Calculated properties

## Co7Hf4Ge6 in #229, As dopant on a Co site (6-fold site), 1 out of 14
GGA-PBEsol results
substitution energy E_sub: 3.7 eV

## CsRbCd2Sb2 in P4mm, Li substituting for Cd, 1 in 8
PET-OMat-S (machine-learned potential) results
substitution energy E_sub: -0.4 eV